Calculated properties

Q: What does TASK give for In1 Pd2 Pt3 in Fddd, no. 70?
A: The density of states within about 0.4 eV of the Fermi energy is 0.753 states/eV per atom.